Computed values

PBEsol ΔSCF on r2SCAN+rVV10 geometries gives a Zr atom (bonded to 4 N, and to 2 O of the surface) of intact adsorbed Zr(NMe2)4 on bare monoclinic ZrO2(-111) (coverage 0.75 per nm²) (remark: its lab check passed, but had no case like this; its calibration, in a metal, may not carry over; at best metastable, as a reacted form is lower; less sure for a transition metal in a compound) a Zr 3d5/2 core ionization energy (relative to the vacuum level of the surface with no adsorbate, calibrated using one experimental peak) of 185.35 eV.